Calculated properties

* system of two uncharged Ar atoms in free space, lowest state found, E(AB) − E(A) − E(B): scalar-relativistic PBE0 (remark: the same calculation in r2SCAN missed its lab check on noble gases' repulsion below 80 eV) interaction energy (0.15 Å apart) 11297.2 eV, interaction energy (0.2 Å apart) 6493.4 eV, interaction energy (0.25 Å apart) 4145.0 eV, interaction energy (0.3 Å apart) 2859.0 eV, interaction energy (0.35 Å apart) 1975.1 eV, interaction energy (0.4 Å apart) 1404.1 eV